Computed values

Crystal  Space group  Theory  Lightness in the CIE L*a*b* color space  a* coordinate in CIELAB color space  CIELAB b*  C*
cubic Yb2C3  I-43d  r2SCAN meta-GGA  77  0.00  3  3